LDA predicts that Be-doped rutile TiO₂ with 1 Be replacing Ti and 1 O vacancy per 12 formula units (most stable configuration found, cell and ions fully relaxed, P1 symmetry, ideal rutile axes (a ≤ b)) (remark: not checked against measurements; undoped rutile TiO2 comes out much too soft; includes local shifts around the defects) has an average Ti polar off-centering along a of 0.003 Å, a b component of the average Ti polar displacement of 0.000 Å and a mean polar displacement Δ_Ti along c of 0.052 Å.
r²SCAN gives S on Ru's site at the top of the slip by 1/3[1-100] on (0001) in Ru (P63/mmc) a Bader charge of S at the site nearest the fault plane of -0.59 e, a distance between sulfur and its closest atom, for S on the site nearest the fault plane of 2.386 Å, a Bader charge on S in the bulk-like region far from the fault of -0.54 e, a shortest bond length of S in the bulk-like region away from the fault of 2.324 Å and a relaxation volume far from the fault of 1.6 Å3.
RPBE + transition-state theory with a kT/h prefactor predicts that a regular Zn–O bond near the a-SiO₂/a-InGaZnO₄ interface (model 2) (0.1 Å into the amorphous SiO2 from interface 1, total charge 0, reaction: Zn-O + H2O → Zn-OH + H-O) (remark: one path at one site in one model; no saddle lies above both ends; not checked against measurements) has a log10(k_rev/s⁻¹) with zero-point energy correction at 125 °C of 4.6 and a log10(k_rev/s⁻¹) with zero-point energy correction at 400 °C of 8.2.
binary-encounter-Bethe (BEB) theory on Hartree-Fock orbitals with an ωB97M-V threshold gives gaseous WH5 (name: tungsten pentahydride) (remark: not checked against measurements; Hartree-Fock's electronic state may differ from DFT's) a maximum total electron ionization cross section σ_max of 7.60 Å² and an electron energy at the ionization cross section maximum of 65 eV.
HSE06 on r2SCAN geometries predicts that an O atom (bonded to 4 Zn at 1.91 to 2.34 Å) in amorphous oxide with a metal composition of In:Ga:Zn = 5:1:6 (melt-quench model no. 1, without defects) (remark: such values missed their lab check; a learned potential made the glass) has a C_Q (e²qQ/h) of ¹⁷O of 4.79 MHz.
r2SCAN+rVV10 predicts that the Wulff shape of non-polar orthorhombic (Pbcn) HfO2 (bare, built from the faces (001), (010), (011), (100), (101), (110), (111)) (remark: not checked against measurements) has an area share of the (101) faces of 4 %.
detailed balance with unit sticking on r2SCAN+rVV10//rev-vdW-DF2 gives Al[iPrNC(CH3)NiPr](C₂H₅)₂ on the (110) face of NiAl exposing both Al and Ni atoms (iPr-amd: N,N'-diisopropylacetamidinate) (remark: the same calculation in rev-vdW-DF2 missed its lab check on binding energies) a log10(k_des/s⁻¹) at 200 °C of 8.7, a log10(k_des/s⁻¹) at 300 °C of 10.4 and a log10(k_des/s⁻¹) at 400 °C of 11.6.
r2SCAN-D4//ωB97X-D3(BJ) gives the gas-phase dissociative ionization e⁻ + HfCl3(O2CH) → HfCl3⁺ + O2CH + 2 e⁻ (remark: not checked against measurements) a thermochemical threshold at 0 K of 13.10 eV.
RPBE + defect scattering theory gives N in an interstitial position in Pt₂Si (I4/mmm) (remark: not checked against measurements; another form has nearly the same energy) an isotropic average of the dilute-limit defect resistivity per at.% of 20.1 μΩ cm per at.%.
RPBE on rescaled r2SCAN geometries gives a free-standing [100] nanowire (d = 0.95 nm) of TiSi₂ (Fddd) (axes chosen so that a < b < c, 24-atom Ti₈Si₁₆ repeat unit) (remark: this method missed its lab check on elements' work functions; partly reconstructed from the ideal cut) a workfunction ϕ of 3.99 eV.
DD-PBE0 on HSE06 geometries predicts that interstitial H next to interstitial H in monoclinic ZrO2 (P21/c) (charge -1, spin 1/2, about C1 symmetry, nucleus: Zr with 7 O at 2.08 to 2.26 Å, 3.24 Å from the atom with the most spin) (remark: not checked against measurements; this charge is never the stable one) has an e²qQ/h (⁹¹Zr) of -13.8 MHz.
GGA-PBEsol predicts that wurtzite AlN with Mg on 16.7% of the cation sites and Ta on 8.33% of the cation sites ((0001) film at 0% biaxial strain, one quasi-random Al36Mg8Ta4N48 cell, uniform polarization reversal through the layered hexagonal structure) (remark: not checked against measurements) has a polarization switching barrier of 282.6 meV per formula unit, an end-point energy difference of the switching path (final minus initial) at fixed dopant arrangement of 6.4 meV per formula unit and a c-axis spontaneous polarization, half the polarization change on switching of 126.1 μC cm⁻².